Calculated properties

cubic diamond (C)
functional: DFT (PBE)
lattice constant a: 3.568 Å
density: 3.512 g/cm³
mean distance to the nearest neighbour: 1.545 Å
mean distance from C to its 4 nearest neighbours: 1.545 Å
expt.: a = 3.57 Å (cubic, 298 K), density = 3.5 g/cm³ (diamond, 300 K)

hexagonal Hf5Zr intermetallic in P-6m2
functional: DFT (PBEsol)
lattice constant a: 3.162 Å
lattice constant c: 15.07 Å

Pb2SnI6 in P3m1, Al substituting for Pb (site 2 of 2), 1 in 8
functional: PBE+D3(BJ)
lattice constant a: 4.494 Å
lattice constant c: 20.92 Å
mean distance from the doped site to its 6 nearest neighbours: 2.972 Å
change in volume per atom: -1.705 %

hexagonal Hf2Ru2AsP in P-6
functional: DFT-LDA
lattice constant a: 6.375 Å
lattice constant c: 7.667 Å